- MgAgScSe3 in Cm: GGA-PBEsol (remark: doubtful) hole effective mass (harmonic mean over directions) 1.329 m0
- Au2AsPO8 in P-4: GGA-PBEsol hole effective mass (harmonic mean over directions) 2.856 m0
- AlSc3Zn2O8 in R-3m: r²SCAN hole effective mass (harmonic mean over directions) 1.018 m0
- ordered Sc0.2In0.6Al0.2N in Imm2: r²SCAN hole effective mass (harmonic mean over directions) 0.733 m0